DFT results

With r²SCAN, we obtain for the point defect Al_Sn (6-fold site) in PdNiAu2Sn4 intermetallic (P2/m) (1 in every 16 substituted) a substitution energy of -0.24 eV.

Calculations on the point defect Mg_Zn (9-fold site) in Y3Zn4Al7 intermetallic (C2/m) (1 in every 12 substituted) with HSE06 yield a substitution energy of 0.70 eV.

Calculations on Cl substituting for S (next to 3 Sn) in HfSnS2Se2 (C2/m) (1 in 8) with r2SCAN+D3(BJ) yield a substitution energy of -0.30 eV.

Calculations on the point defect Ti_Zr in Zr2Pd9Zn intermetallic (P4/mmm) (1 in every 4 substituted) with HSE06 yield a substitution energy of 1.00 eV.

With rVV10, we obtain for the point defect Mo_Ta in HfTaSe (hafnium tantalum selenide) (P4/nmm) (1 in every 8 substituted) a substitution energy of -0.08 eV.

With HSE06, we obtain for the point defect Sn_Fe in FeCu4S4 (iron copper sulfide) (I-42m) (1 in every 4 substituted) (remark: doubtful: it includes the strain energy of another functional's geometry) a substitution energy of 1.80 eV.

Calculations on Pd substituting for Li in Li2CrF6 (P42/mnm) (1 in 8) with r²SCAN (remark: doubtful) yield a substitution energy of 4.21 eV.

With HSE06, we obtain for the point defect Pb_Al (site 4 of 4) in ScHf2Al9 intermetallic (P4/mmm) (1 in every 36 substituted) a substitution energy of 1.70 eV.

Calculations on the point defect Mg_Fe in RbFeS2 (rubidium iron sulfide) (Immm) (1 in every 8 substituted) with PET-OMat-S (machine-learned potential) yield a substitution energy of -1.14 eV.

Calculations on H substituting for O in hexagonal ZrO (P-62m) (1 in 18) with BEEF-vdW (remark: doubtful: it includes the strain energy of another functional's geometry) yield a substitution energy of 5.57 eV.

With HSE06, we obtain for I substituting for Se (site 5 of 5) in Mg3Cd3Se5Te (P3m1) (1 in 20) (remark: doubtful: it includes the strain energy of another functional's geometry) a substitution energy of 1.98 eV.

With SCAN+rVV10, we obtain for the point defect S_O (next to 2 Ir) in Ca2Ir2O7 (calcium iridium oxide) (I4_1/amd) (1 in every 28 substituted) (remark: doubtful: it includes the strain energy of another functional's geometry) a substitution energy of 2.68 eV.

With PBEsol, we obtain for the point defect Ga_Cd (next to 4 S) in CdZn3S3Se (P3m1) (1 in every 8 substituted) a substitution energy of 0.85 eV.

With SevenNet-l3i5 (machine-learned potential), we obtain for Sn substituting for Si (10-fold site) in Ce5Si3 (I4/mcm) (1 in 12) a substitution energy of 0.12 eV.

With r²SCAN, we obtain for the point defect In_Sn in Cu10Sn3 intermetallic (P6_3/m) (1 in every 6 substituted) (remark: doubtful) a substitution energy of -0.31 eV.

Calculations on Y substituting for Ca in CaSnO3 (R-3) (1 in 8) with WC (remark: doubtful: it includes the strain energy of another functional's geometry) yield a substitution energy of -0.36 eV.

Calculations on the point defect Pb_Ti (site 1 of 4) in Ti4VC2N3 (R3m) (1 in every 16 substituted) with r2SCAN+SOC yield a substitution energy of 9.76 eV.

Calculations on the point defect Er_Ba in cubic barium stannate (1 in every 8 substituted) with PET-OMat-S (machine-learned potential) yield a substitution energy of -0.77 eV.

With HSE06, we obtain for As substituting for Al in Co2AlSi2 (P-3m1) (1 in 6) a substitution energy of 1.22 eV.

With PBEsol, we obtain for Pb substituting for As (5-fold site) in LaIrPdAs2 (P4/nmm) (1 in 16) a substitution energy of 1.27 eV.

With rVV10, we obtain for the point defect P_Se (site 3 of 5) in InGa7Te3Se5 (P3m1) (1 in every 15 substituted) a substitution energy of 1.11 eV.

Calculations on the point defect Bi_W (5-fold site) in α-La2W2O9 (1 in every 4 substituted) with r²SCAN (remark: doubtful: two programs disagree under PBEsol) yield a substitution energy of 8.13 eV.

Calculations on the point defect Ti_Zr in Be17Zr2 intermetallic (R-3m) (1 in every 4 substituted) with HSE06 (remark: doubtful: it includes the strain energy of another functional's geometry) yield a substitution energy of 0.63 eV.

Calculations on the point defect F_Cl in Cs2SnCl2At2 (I4/mmm) (1 in every 10 substituted) with r2SCAN-L (remark: doubtful: it includes the strain energy of another functional's geometry) yield a substitution energy of -1.33 eV.